Computed values

Calculations on C-on-Al substitutional defect near the amorphous Al2O3/amorphous InGa3Zn2O8 heterointerface (0.6 Å into the amorphous InGa3Zn2O8 from interface 1, at a site bonded to 5 O, Fermi level at the VBM of amorphous InGa3Zn2O8, against graphite and fcc Al) with HISS (remark: one site in one model; not converged with the cell's size; a hybrid's energy for a metal is a doubtful reference; not checked against measurements) yield a formation energy (charge +1) of 2.82 eV.
Calculations on the (Sn_Hf + Sn_Hf) complex in monoclinic hafnium dioxide (charge -1, spin 1/2, about C1 symmetry, nucleus: Hf with 7 O at 2.06 to 2.24 Å, 4.0 Å from the atom with the most spin) with PBEsol on HSE06 geometries (remark: this charge is never the stable one) yield a net spin on the atom (in its Voronoi cell) of 0.009 electrons.
Calculations on the (H_i + Sc_Zr) complex in monoclinic zirconium oxide (charge +1, spin 1/2, about C1 symmetry, nucleus: Zr with 7 O at 2.02 to 2.29 Å, 2.18 Å from the atom with the most spin) with DD-PBE0 on HSE06 geometries (remark: a lower, rearranged state exists; the isotropic part lacks core polarization) yield an axial ⁹¹Zr hyperfine coupling b (A∥ = a + 2b) of 0.48 MHz.
With LAK with a full core hole on r2SCAN geometries, we obtain for an O atom (neighbours Ga at 1.82 Å (which has 4 O), In at 2.25 Å (6 O), In at 2.31 Å (6 O), In at 2.39 Å (6 O); 2.19 Å from the defect) at an O vacancy (charge +2; the missing O was bonded to 2 In and 1 Ga; nearest metals In at 2.0 Å, In at 2.3 Å, Ga at 2.5 Å, In at 3.1 Å and In at 3.4 Å) in amorphous mixed oxide of indium, gallium and zinc in the atomic proportions 2:1:1 (spectrum broadened by 1 eV, photon energies calibrated using the experimental ZnO peak) (remark: not checked against measurements; a learned potential made the glass; includes a lasting rearrangement of the glass) a peak cross-section of the O K-edge absorption (1st of 3 peaks) of 1.14 Mb, a peak cross-section of the O K-edge absorption (2nd of 3 peaks) of 0.82 Mb and a peak cross-section of the O K-edge absorption (3rd of 3 peaks) of 0.40 Mb.
With rev-vdW-DF2, we obtain for MoCl4 on Si-terminated Mo3Si(110) with 7.4 Cl atoms per nm² preadsorbed (cell cross-section 1.35 nm^2) (remark: this method missed its lab check on clean surfaces; the layer rearranges into a higher form than its reference, and a lower one may exist; it may split as it lands) a change in adsorption energy from the clean surface (positive if weaker) of 2.62 eV.
With transition-state theory with Eckart tunneling on ωB97M-V//ωB97X-D3(BJ), we obtain for the gas-phase ligand exchange Pt(CH3)2(cod) + SiH3N(CH3)2 → Pt(N(CH3)2)(CH3)(cod) + SiH3CH3 (cod: 1,5-cyclooctadiene) (remark: not checked against measurements) a log10 of the rate constant in cm³ molecule⁻¹ s⁻¹ (100 °C, high-pressure limit) of -39.1, a log10 of the rate constant in cm³ molecule⁻¹ s⁻¹ (200 °C, high-pressure limit) of -34.6, a log10 of the rate constant in cm³ molecule⁻¹ s⁻¹ (300 °C, high-pressure limit) of -31.6 and a log10 of the rate constant in cm³ molecule⁻¹ s⁻¹ (400 °C, high-pressure limit) of -29.5.
Calculations on one impact of a neutral 5 eV Cl atom on amorphous Si3N4 with NH2 and NH (rearranged configuration) (θ_i = 0°, aimed at a spot 0.1 Å from the highest-lying Si atom, trajectory line 0.60 Å from H lying 0.7 Å above the top and 0.66 Å from N lying at the top, T = 0 K, depth counted down from the host's highest atom, negative above it) with r2SCAN molecular dynamics (remark: the total energy wasn't well conserved; one trajectory, not a mean; a learned potential made the glass) yield a kinetic energy of the slab (at 99.2 fs) of 1.70 eV, a kinetic energy of the slab (at 115.4 fs) of 1.98 eV, a kinetic energy of the slab (at 156.1 fs) of 3.61 eV, a kinetic energy of the slab (at 196.1 fs) of 2.70 eV, a kinetic energy of the slab (at 236.7 fs) of 2.87 eV and a kinetic energy of the slab (at 277.3 fs) of 2.11 eV.
With transition-state theory with Eckart tunneling on CCSD(T)//ωB97X-D3(BJ), we obtain for the homogeneous gas-phase protolytic reaction between SiH2Cl2 and CH3SH producing SiHCl2SCH3 and H2 (remark: the same calculation in ωB97M-V missed its lab check on rates) a log10 of the rate constant in cm³ molecule⁻¹ s⁻¹ (100 °C, high-pressure limit) of -40.0, a log10 of the rate constant in cm³ molecule⁻¹ s⁻¹ (200 °C, high-pressure limit) of -34.7, a log10 of the rate constant in cm³ molecule⁻¹ s⁻¹ (300 °C, high-pressure limit) of -31.1 and a log10 of the rate constant in cm³ molecule⁻¹ s⁻¹ (400 °C, high-pressure limit) of -28.6.
Calculations on the reaction Co(CH3CH(CH3)NC(CH2)NCH(CH3)CH3)(iPr-amd)* → Co(iPr-amd)* + CH3CH(CH3)NC(CH2)NCH(CH3)CH3* on Co/Si-terminated CoSi2(110) (iPr-amd: N,N'-diisopropylacetamidinate) with RPBE//rev-vdW-DF2 (remark: no saddle was found on the path) yield an energy of the proposed path's top above the adsorbed reactant of 0.45 eV.
With LAK on r2SCAN geometries, we obtain for an In atom (bonded to 6 O; 2.09 Å from the defect) at an O vacancy (charge +2; the missing O was bonded to 1 In and 2 Ga; nearest metals Ga at 1.9 Å, Ga at 2.1 Å, In at 2.1 Å, In at 3.3 Å and Ga at 3.5 Å) in amorphous mixed oxide of indium, gallium and zinc in the atomic proportions 3:2:1 (remark: such values missed their lab check, which had only other elements; a learned potential made the glass; includes a lasting rearrangement of the glass) a quadrupole coupling C_Q of ¹¹⁵In of 205 MHz.
Calculations on Ga on As's site next to a vacancy of As in zinc-blende GaAs (F-43m) (net spin 1 μB at charge -2 and 0 μB at charge -3, in a metastable form at charge -2) with DD-r2SCAN (remark: one charge is never the lowest (negative U); the same atoms are lower as another defect; the carrier moves to other atoms on the way, and a lower barrier may exist; such barriers missed their lab check, and real ones can be far lower) yield a Marcus capture barrier (hole capture at charge -3) of 0.88 eV.
With rev-vdW-DF2, we obtain for the hexagonal MoSi2(10-11) surface (Si-terminated) containing one Ni-on-Mo point defect at a depth of 2.4 Å (remark: this method missed its lab check on pure metals) a substitution energy (Ni taken from ferromagnetic solid Ni, Mo returned to solid Mo) of 0.90 eV and a segregation energy (from the like site 4.6 Å deep, negative if this site is favored) of -0.72 eV.